Calculated properties

AgRhTe4 in No. 10, Sb replacing Ag (SbAg), 1 in 4 | optPBE-vdW (remark: doubtful: it includes the strain energy of another functional's geometry) | substitution energy: 0.1 eV